When Mg$_2$ZrTaN$_4$ (P2/m) is calculated with r2SCAN+SOC, the near-Fermi-level density of states (DOS, window half-width ≈ 0.4 eV) is 0.202 states/eV per atom.
We ran DFT (LDA) on FeRh$_2$Al (P4/mmm) (spin spiral with a rotation angle of 120°) and found that its near-Fermi-level density of states (DOS, window half-width ≈ 0.4 eV) is 0.913 states/eV per atom, its maximum local spin moment is 3.128 μB and its energy relative to the FM-initialized state is 99.02 meV per Fe atom.
When W2Mo2CrN5 (P3m1) (at 5 GPa) is calculated with DFT-PBEsol, the near-Fermi-level density of states (DOS, window half-width ≈ 0.4 eV) is 0.614 states/eV per atom.
When MoWCoNi$_2$Si$_4$ (C2) is calculated with DFT-HSE06, the near-Fermi-level density of states (DOS, window half-width ≈ 0.4 eV) is 0.288 states/eV per atom.
We ran DFT-PBEsol on Zr$_2$Ti$_5$C$_3$N$_4$ (R3m) and found that its near-Fermi-level density of states (DOS, window half-width ≈ 0.4 eV) is 0.310 states/eV per atom.
When In$_6$N$_2$P$_3$Sb (Pm) (+1% (010) biaxial strain) is calculated with DFT-HSE06, the near-Fermi-level density of states (DOS, window half-width ≈ 0.4 eV) is 0.070 states/eV per atom.
We ran rev-vdW-DF2 on Bi$_8$TeSe$_3$O$_2$ (Pm) and found that its near-Fermi-level density of states (DOS, window half-width ≈ 0.4 eV) is 0.256 states/eV per atom.
When Ga6As3Sb2Bi (C2/m) (on the lattice of Sc6As3Sb2Bi) is calculated with BEEF-vdW, the near-Fermi-level density of states (DOS, window half-width ≈ 0.4 eV) is 0.509 states/eV per atom.
We ran DFT-r2SCAN on Zr5Al3 (I4/mcm) (-2.25% uniaxial strain along [001]) (remark: doubtful: the average over energy may be far from the value at the Fermi level itself, and can even change the other way) and found that its near-Fermi-level density of states (DOS, window half-width ≈ 0.4 eV) is 1.033 states/eV per atom.
We ran DFT-r2SCAN on Cr$_2$NiCu (P4/mmm) and found that its near-Fermi-level density of states (DOS, window half-width ≈ 0.4 eV) is 1.038 states/eV per atom and its maximum local spin moment is 2.762 μB.
When SrCaRh$_2$O$_6$ (C2/m) is calculated with DFT-PBEsol, the near-Fermi-level density of states (DOS, window half-width ≈ 0.4 eV) is 0.511 states/eV per atom, the spin polarization near the Fermi level is -12.83 % and the maximum local spin moment is 0.431 μB.
We ran DFT-r2SCAN on Ti6Fe5Al (Immm) (at 8 GPa) and found that its near-Fermi-level density of states (DOS, window half-width ≈ 0.4 eV) is 0.674 states/eV per atom.